{"formula": "cadmium mercury fluoride (Cd2HgF6)", "sg": "No. 164", "xc": "DFT-PBEsol", "remark": "without LO-TO splitting", "top zone-centre optical mode [cm^-1]": 346}